Computed values

Task: estimate the r2SCAN result for a Zn atom (bonded to 4 O; 3.09 Å from the defect) at an O vacancy (charge +2; the missing O was bonded to 4 Zn; nearest metals Zn at 1.6 Å, Zn at 1.9 Å, Zn at 2.2 Å, Zn at 2.5 Å and Zn at 3.1 Å) in Ga-Zn-O in the amorphous phase (Ga:Zn at. ratio 1:5) (remark: not checked against measurements; a learned potential made the glass; includes a lasting rearrangement of the glass; without the cell's charged background, about 0.2 eV higher per unit of positive charge; with the core hole its sign may differ).
Answer: initial-state Zn 1s binding-energy shift (relative to its element's mean in the defect-free film) 0.03 eV and initial-state Zn 1s binding-energy shift (relative to the same atom without the defect) -0.39 eV

Task: estimate the r2SCAN result for a Zn atom (bonded to 4 O; 2.57 Å from the defect) at interstitial H (charge -1; as a hydroxyl; nearest metals Zn at 2.6 Å, Zn at 2.7 Å, In at 3.0 Å, Ga at 3.5 Å and In at 3.8 Å) in low-density amorphous structure of InGaZnO₄ at 4.75 grams per cubic centimetre (remark: not checked against measurements; a learned potential made the glass; the structure isn't a minimum in HSE06; metals trap two of the electrons, and in HSE06 such forms are almost never as stable as charge +1; includes a lasting rearrangement of the glass; without the cell's charged background, about 0.2 eV higher per unit of positive charge; with the core hole its sign may differ).
Answer: initial-state Zn 1s binding-energy shift (relative to its element's mean in the defect-free film) -0.04 eV and initial-state Zn 1s binding-energy shift (relative to the same atom without the defect) 0.10 eV

Q: What does r2SCAN give for a Zn atom (bonded to 4 O; 3.72 Å from the defect) at an O vacancy with two H 4.3 Å away (charge 0; as two H on metals; the missing O was bonded to 4 In; the metals nearest to the vacant site are In at 2.2 Å, In at 2.7 Å, In at 2.7 Å, In at 2.9 Å and Zn at 3.0 Å) in In-Zn-O in the amorphous phase (In:Zn at. ratio 1:2) (remark: not checked against measurements; a learned potential made the glass; includes a lasting rearrangement of the glass; with the core hole its sign may differ)?
A: The initial-state Zn 1s binding-energy shift (relative to its element's mean in the defect-free film) is -0.60 eV and the initial-state Zn 1s binding-energy shift (relative to the same atom without the defect) is -0.31 eV.

Q: What does r2SCAN give for a Zn atom (bonded to 4 O; 3.71 Å from the defect) at interstitial H (charge -1; as H on metal; nearest metals Zn at 1.7 Å, Zn at 1.8 Å, Zn at 2.2 Å, Zn at 2.7 Å and Zn at 2.7 Å) in In-Zn-O in the amorphous phase (In:Zn at. ratio 1:5) (remark: not checked against measurements; a learned potential made the glass; usually not the lowest form at this charge; without the cell's charged background, about 0.2 eV higher per unit of positive charge; with the core hole its sign may differ)?
A: The initial-state Zn 1s binding-energy shift (relative to its element's mean in the defect-free film) is 0.21 eV and the initial-state Zn 1s binding-energy shift (relative to the same atom without the defect) is -0.10 eV.

Q: What does r2SCAN give for a Zn atom (bonded to 4 O; 3.04 Å from the defect) at interstitial H (charge -1; as H on metal; nearest metals In at 1.8 Å, Zn at 2.4 Å, Zn at 2.5 Å, In at 2.8 Å and Zn at 3.0 Å) in amorphous In-Ga-Zn oxide (In:Ga:Zn = 2:1:3) (remark: not checked against measurements; a learned potential made the glass; usually not the lowest form at this charge; without the cell's charged background, about 0.2 eV higher per unit of positive charge; with the core hole its sign may differ)?
A: The initial-state Zn 1s binding-energy shift (relative to its element's mean in the defect-free film) is 0.37 eV and the initial-state Zn 1s binding-energy shift (relative to the same atom without the defect) is 0.05 eV.

Q: What does r2SCAN give for a Zn atom (bonded to 4 O; to 5 O without the defect; 2.47 Å from the defect) at an O vacancy holding two H (charge +2; as one H on metal and a hydroxyl; the missing O was bonded to 1 In and 2 Zn; nearest metals Zn at 1.7 Å, In at 2.1 Å, Zn at 2.5 Å, In at 3.4 Å and In at 3.5 Å) in In-Zn-O in the amorphous phase (In:Zn at. ratio 2:1) (remark: not checked against measurements; a learned potential made the glass; without the cell's charged background, about 0.2 eV higher per unit of positive charge; with the core hole its sign may differ)?
A: The initial-state Zn 1s binding-energy shift (relative to its element's mean in the defect-free film) is 0.07 eV and the initial-state Zn 1s binding-energy shift (relative to the same atom without the defect) is 0.57 eV.

Q: What does r2SCAN give for a Zn atom (bonded to 5 O; 3.84 Å from the defect) at an O vacancy (charge +2; the missing O was bonded to 2 Ga and 1 Zn; nearest metals Zn at 2.6 Å, Ga at 2.9 Å, Ga at 3.0 Å, Zn at 3.1 Å and Zn at 3.2 Å) in amorphous indium gallium zinc oxide with an atomic ratio of In:Ga:Zn = 1:1:2 (remark: not checked against measurements; a learned potential made the glass; includes a lasting rearrangement of the glass; without the cell's charged background, about 0.2 eV higher per unit of positive charge; with the core hole its sign may differ)?
A: The initial-state Zn 1s binding-energy shift (relative to its element's mean in the defect-free film) is -0.27 eV and the initial-state Zn 1s binding-energy shift (relative to the same atom without the defect) is -0.02 eV.

Task: estimate the r2SCAN result for a Zn atom (bonded to 4 O; 2.74 Å from the defect) at interstitial H (charge -1; as H on metal; nearest metals Zn at 1.7 Å, Zn at 1.7 Å, Zn at 2.6 Å, Ga at 2.7 Å and Zn at 2.7 Å) in amorphous Ga-Zn oxide (Ga:Zn = 1:2) (remark: not checked against measurements; a learned potential made the glass; usually not the lowest form at this charge; without the cell's charged background, about 0.2 eV higher per unit of positive charge; with the core hole its sign may differ).
Answer: initial-state Zn 1s binding-energy shift (relative to its element's mean in the defect-free film) -0.14 eV and initial-state Zn 1s binding-energy shift (relative to the same atom without the defect) -0.01 eV

Task: estimate the r2SCAN result for a Zn atom (bonded to 4 O; 2.43 Å from the defect) at interstitial H (charge -1; as a hydroxyl; nearest metals Zn at 2.4 Å, Zn at 2.7 Å, Zn at 2.7 Å, In at 2.8 Å and In at 2.9 Å) in In-Zn-O in the amorphous phase (In:Zn at. ratio 1:3) (remark: not checked against measurements; a learned potential made the glass; it may ionize in a larger cell; metals trap two of the electrons, and in HSE06 such forms are almost never as stable as charge +1; includes a lasting rearrangement of the glass; without the cell's charged background, about 0.2 eV higher per unit of positive charge; with the core hole its sign may differ).
Answer: initial-state Zn 1s binding-energy shift (relative to its element's mean in the defect-free film) 0.07 eV and initial-state Zn 1s binding-energy shift (relative to the same atom without the defect) 0.14 eV

Task: estimate the r2SCAN result for a Zn atom (bonded to 4 O; 3.48 Å from the defect) at an O vacancy (charge 0; the missing O was bonded to 2 Ga and 1 Zn; nearest metals Ga at 1.3 Å, Zn at 1.8 Å, Ga at 2.4 Å, Ga at 2.9 Å and Zn at 3.5 Å) in Ga-Zn-O in the amorphous phase (Ga:Zn at. ratio 5:1) (remark: not checked against measurements; a learned potential made the glass; with the core hole its sign may differ).
Answer: initial-state Zn 1s binding-energy shift (relative to its element's mean in the defect-free film) -0.44 eV and initial-state Zn 1s binding-energy shift (relative to the same atom without the defect) -0.88 eV

Task: estimate the r2SCAN result for a Zn atom (bonded to 4 O; 2.09 Å from the defect) at an O vacancy with one H 3.5 Å away (charge -1; as H on metal; the missing O was bonded to 2 Ga and 1 Zn; the metals nearest to the vacant site are Ga at 1.3 Å, Ga at 1.8 Å, Zn at 2.1 Å, Ga at 3.2 Å and Ga at 3.5 Å) in Ga-Zn-O in the amorphous phase (Ga:Zn at. ratio 2:1) (remark: not checked against measurements; a learned potential made the glass; metals trap two of the electrons; without the cell's charged background, about 0.2 eV higher per unit of positive charge; with the core hole its sign may differ).
Answer: initial-state Zn 1s binding-energy shift (relative to its element's mean in the defect-free film) -0.53 eV and initial-state Zn 1s binding-energy shift (relative to the same atom without the defect) -0.53 eV

Q: What does r2SCAN give for a Zn atom (bonded to 5 O; to 4 O without the defect; 3.60 Å from the defect) at interstitial H (charge -1; as a hydroxyl; nearest metals Ga at 2.5 Å, Ga at 2.5 Å, Ga at 2.8 Å, In at 2.8 Å and In at 3.0 Å) in amorphous indium gallium zinc oxide with an atomic ratio of In:Ga:Zn = 1:2:1 (remark: not checked against measurements; a learned potential made the glass; it may ionize in a larger cell; metals trap two of the electrons, and in HSE06 such forms are almost never as stable as charge +1; includes a lasting rearrangement of the glass; without the cell's charged background, about 0.2 eV higher per unit of positive charge; with the core hole its sign may differ)?
A: The initial-state Zn 1s binding-energy shift (relative to its element's mean in the defect-free film) is 0.00 eV and the initial-state Zn 1s binding-energy shift (relative to the same atom without the defect) is -0.21 eV.